First-principles data

Crystal	Case	Method	Remark	Result
hydroxylated α-Al2O3(0001), with 15.3 bridging OH per nm²	surface Al atom (bonded to 5 O; 1.4 Å below the adsorbate-free surface's top heavy atom) beside the adsorbed product of the step O-H* + WF6 → O-WF5* + HF, coverage 0.73 per nm²	PBEsol ΔSCF on r²SCAN+rVV10 geometries	its lab check passed, but had no case like this; its calibration, in a metal, may not carry over; the product may have lower forms	Al 2p3/2 binding energy (referenced to the vacuum level of the adsorbate-free surface, calibrated to one measured line) 77.67 eV
bare Al(111)	surface Al atom (bonded to 6 Al, and to Cl of the adsorbate; 0.4 Å above the adsorbate-free surface's top heavy atom) beside reacted SiH2Cl2 (split into ClH2Si (on Al) and Cl (on Al)), coverage 0.91 per nm²	PBEsol ΔSCF on r²SCAN+rVV10 geometries	its lab check passed, but had no case like this; other products may be lower	Al 2p3/2 core-level binding energy relative to E<sub>F</sub> (calibrated against one experimental peak) 73.05 eV; Al 2p3/2 binding energy shift relative to the substrate peak 0.41 eV